DFT results

## CaSrF4 (calcium strontium fluoride) (R-3m, No. 166), Lu_Ca, 1 in every 4 substituted
DFT (PBEsol) results
remark: doubtful
total magnetic moment per cell: 0.111 Bohr magnetons
largest on-site spin moment: 0.004 Bohr magnetons

## InSi2VO8 (I-4m2, No. 119), v_Si^× (site 1 of 2), supercell of 36 atoms
DFT (PBE) results
total magnetic moment per cell: 3.998 Bohr magnetons
largest on-site spin moment: 0.956 Bohr magnetons

## kesterite ZnCu2GeTe4, Ge_Zn^×, 40-atom supercell at +0.8% (001) epitaxial strain
PBEsol+D3(BJ) results
remark: doubtful: the moment doesn't fit the electron count, so bands are partly filled on this k-mesh
total magnetic moment per cell: 0.557 Bohr magnetons
largest on-site spin moment: 0.042 Bohr magnetons

## SiGe (P3m1, No. 156), P_Si (site 4 of 6), 1 in every 18 substituted
DFT (PBEsol) results
remark: doubtful
total magnetic moment per cell: 0.229 Bohr magnetons
largest on-site spin moment: 0.013 Bohr magnetons

## LiAg3I4 (P-43m), Pd substituting for Li, 1 in 4
DFT (PBEsol) results
remark: doubtful
total magnetic moment per cell: 0.997 Bohr magnetons

## Zn2SiGeAs4 (I-4, No. 82), Fe_Ge, 1 in every 4 substituted
DFT (PBEsol) results
total magnetic moment per cell: 3.925 Bohr magnetons
largest on-site spin moment: 3.033 Bohr magnetons

## GaAl2PAs2 (P3m1), neutral As vacancy (next to 4 Al), 24-atom cell
r2SCAN meta-GGA results
remark: doubtful: the moment doesn't fit the electron count, so bands are partly filled on this k-mesh
total magnetic moment per cell: 0.782 Bohr magnetons
largest on-site spin moment: 0.059 Bohr magnetons

## CdCr2S4 (cadmium chromium sulfide) (I41/amd, No. 141), Al_Cd, 1 in every 4 substituted
DFT (PBEsol) results
remark: doubtful: the moment doesn't fit the electron count, so bands are partly filled on this k-mesh
total magnetic moment per cell: 23.39 Bohr magnetons
largest on-site spin moment: 2.673 Bohr magnetons

## NaPSe2 (C2/m), neutral P-on-Se antisite (4-fold site), 32-atom cell
DFT (PBE) results
total magnetic moment per cell: 0.999 Bohr magnetons
largest on-site spin moment: 0.153 Bohr magnetons

## In3GaO6 (R3), Cd substituting for Ga, 1 in 4
DFT (PBEsol) results
total magnetic moment per cell: 1 Bohr magnetons
largest on-site spin moment: 0.075 Bohr magnetons

## Sn2GeSi3N8 (Pm, No. 6), H_i^×, supercell of 28 atoms
r2SCAN meta-GGA results
total magnetic moment per cell: 1 Bohr magnetons
largest on-site spin moment: 0.156 Bohr magnetons

## CuPt-ordered GaAlAs2 (R3m, No. 160), V_Ga^×, supercell of 28 atoms
DFT (PBE) results
remark: doubtful: the moment doesn't fit the electron count, so bands are partly filled on this k-mesh
total magnetic moment per cell: 0.778 Bohr magnetons
largest on-site spin moment: 0.174 Bohr magnetons

## magnesite (MgCO3), Co_Mg, 1 in every 8 substituted
r2SCAN meta-GGA results
total magnetic moment per cell: 3 Bohr magnetons
largest on-site spin moment: 2.710 Bohr magnetons

## Hf3ZrO8 (Pmm2), N substituting for O (site 3 of 6), 12.5% N
DFT (PBEsol) results
remark: doubtful: the moment doesn't fit the electron count, so bands are partly filled on this k-mesh
total magnetic moment per cell: 0.573 Bohr magnetons
largest on-site spin moment: 0.293 Bohr magnetons

## In3PAs2 (P3m1), neutral P vacancy, 24-atom cell
DFT (PBE) results
remark: doubtful: the moment doesn't fit the electron count, so bands are partly filled on this k-mesh
total magnetic moment per cell: 0.775 Bohr magnetons
largest on-site spin moment: 0.057 Bohr magnetons

## cubic ZrBaO3, Fe_Zr, 25% Fe doping
PBE+U results
total magnetic moment per cell: 4 Bohr magnetons
largest on-site spin moment: 3.950 Bohr magnetons

## w-BN, S_N, 1 in every 18 substituted
PBE0 results
remark: doubtful
total magnetic moment per cell: 0.500 Bohr magnetons
largest on-site spin moment: 0.027 Bohr magnetons

## MgZn7O8 (magnesium zinc oxide) (P3m1, No. 156), N_O (site 8 of 8), 12.5% N doping
DFT-LDA results
remark: doubtful
total magnetic moment per cell: 0.273 Bohr magnetons
largest on-site spin moment: 0.198 Bohr magnetons

## Cd2BaCTe (P3m1, No. 156), Sb_Te, 1 in every 6 substituted
PBE+D3 results
remark: doubtful: the moment doesn't fit the electron count, so bands are partly filled on this k-mesh
total magnetic moment per cell: 0.545 Bohr magnetons
largest on-site spin moment: 0.077 Bohr magnetons

## Zr3N4 (zirconium nitride) (I41/amd, No. 141), V_Zr^× (4-fold site), supercell of 28 atoms
DFT (PBEsol) results
remark: doubtful: the moment doesn't fit the electron count, so bands are partly filled on this k-mesh
total magnetic moment per cell: 2.862 Bohr magnetons
largest on-site spin moment: 0.490 Bohr magnetons

## SnSi5C6 (P3m1), neutral Li interstitial, 48-atom cell
DFT (PBEsol) results
remark: doubtful
total magnetic moment per cell: 0.105 Bohr magnetons
largest on-site spin moment: 0.002 Bohr magnetons

## K6MgO4 (potassium magnesium oxide) (P63mc, No. 186), K_Mg^×, supercell of 44 atoms
r2SCAN meta-GGA results
total magnetic moment per cell: 1.001 Bohr magnetons
largest on-site spin moment: 0.206 Bohr magnetons

## YGaSe3 (P3m1), neutral Y vacancy, 35-atom cell
PBE+D3(BJ) results
remark: doubtful: the moment doesn't fit the electron count, so bands are partly filled on this k-mesh
total magnetic moment per cell: 2 Bohr magnetons
largest on-site spin moment: 0.221 Bohr magnetons

## WMgSrBaO6 (F-43m, No. 216), Mg_W^×, supercell of 40 atoms
DFT (PBE) results
total magnetic moment per cell: 4 Bohr magnetons
largest on-site spin moment: 0.434 Bohr magnetons